{"compound": "LiAs", "space_group": "P21/c", "method": "DD-r2SCANH with spin-orbit coupling", "DD-r2SCANH minimum direct gap minus fundamental gap [eV]": 0.29}
{"compound": "Al2MgPo4", "space_group": "I-4", "method": "DD-r2SCANH with spin-orbit coupling", "DD-r2SCANH minimum direct gap minus fundamental gap [eV]": 0.00}
{"compound": "VMgLiO4", "space_group": "Cmcm", "method": "DD-r2SCANH", "DD-r2SCANH minimum direct gap minus fundamental gap [eV]": 0.15}
{"compound": "Zr5K4O12", "space_group": "P-3m1", "method": "DD-r2SCANH with spin-orbit coupling", "DD-r2SCANH minimum direct gap minus fundamental gap [eV]": 0.00}
{"compound": "UBi6O12", "space_group": "R-3", "method": "DD-r2SCANH with spin-orbit coupling", "DD-r2SCANH minimum direct gap minus fundamental gap [eV]": 0.05}
{"compound": "high-temperature clinoenstatite (MgSiO3)", "method": "DD-r2SCANH", "DD-r2SCANH minimum direct gap minus fundamental gap [eV]": 0.15}
{"compound": "Al2Na7Sb5", "space_group": "P21/m", "method": "DD-r2SCANH with spin-orbit coupling", "DD-r2SCANH minimum direct gap minus fundamental gap [eV]": 0.18}
{"compound": "ScBiS3", "space_group": "R3c", "method": "DD-r2SCANH with spin-orbit coupling", "DD-r2SCANH minimum direct gap minus fundamental gap [eV]": 0.03}
{"compound": "LaBiO2I2", "space_group": "P4mm", "method": "DD-r2SCANH with spin-orbit coupling", "DD-r2SCANH minimum direct gap minus fundamental gap [eV]": 0.17}
{"compound": "HoTa3O9", "space_group": "P21/m", "method": "DD-r2SCANH", "remark": "4f levels left out", "DD-r2SCANH minimum direct gap minus fundamental gap [eV]": 0.14}
{"compound": "BaS2C2N2", "space_group": "C2/c", "method": "DD-r2SCANH with spin-orbit coupling", "DD-r2SCANH minimum direct gap minus fundamental gap [eV]": 0.00}
{"compound": "ordered AgGaTe1.5S0.5", "space_group": "C2", "method": "DD-r2SCANH with spin-orbit coupling", "DD-r2SCANH minimum direct gap minus fundamental gap [eV]": 0.00}